crystal, symmetry, system, method, result
W(S0.889Se0.111)2, P63/mmc, chemically disordered alloy, r2SCAN+rVV10, mean separation between nearest-neighbor tungsten and sulfur atoms 2.41 angstrom; mean separation between nearest-neighbor tungsten and selenium atoms 2.53 angstrom
KAuS5, Ibam, "K vacancy, site 4d at 0.5 0 0", HSE, ε(0/1−) − E_v 0.39 eV; E_c − ε(0/1−) 2.23 eV
Y4Ga2O9, P21/c, "Si on Ga's site, site 4e at 0.45 0.17 0.12", HSE, ε(1+/1−) − E_v 4.25 eV; E_c − ε(1+/1−) 1.09 eV
hexagonal ordered W0.5Mo0.5Se2, P-6m2, Re_Mo, r2SCAN+rVV10 with HSE06 band edges, FWHM at 300 K of the luminescence from hole capture by a centre of charge 0 0.25 eV